Computed values

- BiCl₅K₂ (Pnma, #62): HSEsol calculated smallest direct gap 4.41 eV, calculated band gap including spin-orbit coupling 3.57 eV, mass density 3.57 g/cm3, E_hull (compound itself excluded from the hull) -18 meV/atom
- HfN₃Sc₂ (101̄2) surface (P3̄m1, #164): learned potential, on a structure that it relaxed and DFT didn't E_ads of CO (MLIP energy and geometry, no DFT relaxation) -0.52 eV